Simulation summary

Sr3Au [Cmcm, orthorhombic]
functional: DFT-r2SCAN
root-mean-square Fermi velocity: 3.79 10⁵ m/s
plasma frequency along a: 2.48 eV
plasma frequency along b: 3.15 eV
plasma frequency along c: 3.28 eV

Cu5Au4Al [P-1]
functional: DFT-r2SCAN
root-mean-square Fermi velocity: 10.25 10⁵ m/s
plasma frequency along a: 7.78 eV
plasma frequency along b: 6.96 eV
plasma frequency along c: 7.17 eV

Mo3B2 [P4/mbm]
functional: DFT-r2SCAN
root-mean-square Fermi velocity: 5.56 10⁵ m/s
plasma frequency along a: 5.96 eV
plasma frequency along b: 5.96 eV
plasma frequency along c: 5.13 eV

Na2Ba2In [I4/mmm]
functional: DFT-r2SCAN
root-mean-square Fermi velocity: 5.17 10⁵ m/s
plasma frequency along a: 3.69 eV
plasma frequency along b: 3.69 eV
plasma frequency along c: 2.63 eV

V2B3 [Cmcm, orthorhombic]
functional: DFT-r2SCAN
root-mean-square Fermi velocity: 4.08 10⁵ m/s
plasma frequency along a: 4.52 eV
plasma frequency along b: 4.03 eV
plasma frequency along c: 5.07 eV

Sc2AgAl [Fm-3m]
functional: DFT-r2SCAN
root-mean-square Fermi velocity: 4.08 10⁵ m/s
plasma frequency along a: 3.48 eV
plasma frequency along b: 3.48 eV
plasma frequency along c: 3.48 eV

SrCoGa4 [Pmma, orthorhombic]
functional: DFT-r2SCAN
root-mean-square Fermi velocity: 5.32 10⁵ m/s
plasma frequency along a: 3.74 eV
plasma frequency along b: 4.13 eV
plasma frequency along c: 3.16 eV

TaO [Pm-3m, cubic]
functional: DFT-r2SCAN
root-mean-square Fermi velocity: 7.12 10⁵ m/s
plasma frequency along a: 5.32 eV
plasma frequency along b: 5.32 eV
plasma frequency along c: 5.32 eV